Calculated properties

the aqueous cleavage of the Si-O bond of Si(NH2)2(OH)-OSiH3 (a cluster model of silicon oxynitride) by OH⁻ (3 further explicit waters, etchant at 1 mol/L, associative path) was studied in LC-ωPBE-D3(BJ)/SMD//B3LYP-D4 (remark: this method missed its lab check; the change with temperature is unreliable), where its log10(k_Eyring/s⁻¹) per bond at 80 °C with 1 mol/L etchant equals 2.8.
the aqueous cleavage of the Sn-O bond of Sn(CH3)(OH)2-OSn(OH)2CH3 (a cluster model of a tin-oxo resist) by water (3 further explicit waters, in pure water, hydrolysis) was studied in LC-ωPBE-D3(BJ)/SMD//B3LYP-D4 (remark: this method missed its lab check; the change with temperature is unreliable; the metal has fewer neighbors than in many solids, so may react far more easily than its film; the metal may hold too few waters; ωB97M-V's barriers on metals are below measured ones; forms with a further bridge, which can be much lower, were left out), where its log10 of the Eyring rate constant per bond (s⁻¹) in pure water at 80 °C equals 8.3 and its log10 of the Eyring rate constant per bond (s⁻¹) in pure water at 160 °C equals 7.5.
Si-C bond breaking in the SiF3-CH(SiH3)2 model cluster for SiC or SiCO (etch species: OH⁻, solvent: water) (3 further explicit waters, etchant at 1 mol/L, associative path) was studied in ωB97M-V/C-PCM//B3LYP-D4 (remark: this method missed its lab check; the change with temperature is unreliable), where its log10(k_Eyring/s⁻¹) per bond at 80 °C with 1 mol/L etchant equals -4.8.
the reaction of the F⁻ anion with Si(OH)3–OSi(OH)3 (model compound for SiO2) that cleaves the Si–O linkage in water (1 further explicit water, etchant at 1 mol/L, associative path) was studied in ωB97M-V/C-PCM//B3LYP-D4 (remark: this method missed its lab check; the change with temperature is unreliable; with so few waters the separated reactants lie too high, so the etchant seems too reactive), where its log10(k_Eyring/s⁻¹) per bond at 80 °C with 1 mol/L etchant equals 5.5.